DFT results

When NbTiSi2P2 [P4mm] is calculated with r2SCAN, the ⟨V_Bader⟩(Ti) is 9.4 Å^3, the ⟨V_Bader⟩(Nb) is 12.9 Å^3, the ⟨V_Bader⟩(Si) is 15.4 Å^3 and the ⟨V_Bader⟩(P) is 18.3 Å^3. We ran r2SCAN+rVV10 on silver hexafluorophosphate (AgPF6) [R-3m] and found that its ⟨V_Bader⟩(Ag) is 17.9 Å^3, its ⟨V_Bader⟩(P) is 2.1 Å^3 and its ⟨V_Bader⟩(F) is 11.9 Å^3. When InMg2CuSe4 [Cm] is calculated with r2SCAN+rVV10, the ⟨V_Bader⟩(Cu) is 15.9 Å^3, the ⟨V_Bader⟩(Mg) is 6.7 Å^3, the ⟨V_Bader⟩(In) is 21.0 Å^3 and the ⟨V_Bader⟩(Se) is 37.7 Å^3. When Au3Ca2Sr [Cmmm] is calculated with r2SCAN, the ⟨V_Bader⟩(Sr) is 18.6 Å^3, the ⟨V_Bader⟩(Ca) is 14.1 Å^3 and the ⟨V_Bader⟩(Au) is 34.0 Å^3.